r2SCAN gives a Ba substitutional on Hf adjacent to a F substitutional on O in monoclinic HfO₂ (remark: the host may rearrange around Ba_Hf–F_O(+1)) a metastable (0/1+) charge transition level above the VBM of 0.52 eV.